## Ag2GeSiS4 (Pmn2_1)
r2SCAN meta-GGA results
shear modulus μ: 15.3 GPa
Young's modulus: 41.4 GPa
Poisson's ratio: 0.35
density ρ: 4.24 g/cm^3
modulus of hydrostatic compression: 45.4 GPa
A_U: 2.0

## MgBeTe2 (P-4m2)
r2SCAN+rVV10 results
shear modulus μ: 21.6 GPa
Young's modulus: 56.4 GPa
Poisson's ratio: 0.30
density ρ: 4.34 g/cm^3
modulus of hydrostatic compression: 47.7 GPa
A_U: 0.54

## Ca2Pd2Pt (Immm)
r2SCAN meta-GGA results
shear modulus μ: 30.6 GPa
Young's modulus: 82.2 GPa
Poisson's ratio: 0.34
density ρ: 7.79 g/cm^3
modulus of hydrostatic compression: 84.3 GPa
A_U: 2.0

## Zr2IrGa3 (Cm)
r2SCAN meta-GGA results
shear modulus μ: 58.8 GPa
Young's modulus: 155 GPa
Poisson's ratio: 0.32
density ρ: 9.30 g/cm^3
modulus of hydrostatic compression: 140 GPa
A_U: 0.29

## YCuMnTe3 (Cmcm)
r2SCAN+rVV10 results
shear modulus μ: 13.4 GPa
Young's modulus: 34.0 GPa
Poisson's ratio: 0.27
density ρ: 5.79 g/cm^3
modulus of hydrostatic compression: 21.7 GPa
A_U: 6.2

## PtSi (R-3m)
r2SCAN meta-GGA results
shear modulus μ: 33.3 GPa
Young's modulus: 93.9 GPa
Poisson's ratio: 0.41
density ρ: 11.5 g/cm^3
modulus of hydrostatic compression: 172 GPa
A_U: 9.8
experimental value: PtSi (Pnma): density = 12.4 g/cm³ (300 K)

## CaYPd2Ga2 (P-3m1)
r2SCAN meta-GGA results
shear modulus μ: 24.9 GPa
Young's modulus: 67.2 GPa
Poisson's ratio: 0.35
density ρ: 6.41 g/cm^3
modulus of hydrostatic compression: 65.6 GPa
A_U: 0.52

## TiMoMn4 (F-43m)
r2SCAN meta-GGA results
shear modulus μ: 82.6 GPa
Young's modulus: 195 GPa
Poisson's ratio: 0.18
density ρ: 7.21 g/cm^3
modulus of hydrostatic compression: 102 GPa
A_U: 0.00

## KV(SO4)2 (C2/m)
r2SCAN+U results
shear modulus μ: 24.8 GPa
Young's modulus: 61.3 GPa
Poisson's ratio: 0.24
density ρ: 2.82 g/cm^3
modulus of hydrostatic compression: 31.5 GPa
A_U: 1.5

## Mo3NiRh4 (I4/mmm)
r2SCAN meta-GGA results
shear modulus μ: 131 GPa
Young's modulus: 340 GPa
Poisson's ratio: 0.30
density ρ: 11.3 g/cm^3
modulus of hydrostatic compression: 281 GPa
A_U: 0.68

## Y2NiGa3 (Pmm2)
r2SCAN meta-GGA results
shear modulus μ: 51.0 GPa
Young's modulus: 128 GPa
Poisson's ratio: 0.25
density ρ: 6.34 g/cm^3
modulus of hydrostatic compression: 82.7 GPa
A_U: 0.54

## Ca2Ni4Ge3Si (P-4m2)
r2SCAN meta-GGA results
shear modulus μ: 46.5 GPa
Young's modulus: 122 GPa
Poisson's ratio: 0.31
density ρ: 5.90 g/cm^3
modulus of hydrostatic compression: 109 GPa
A_U: 0.70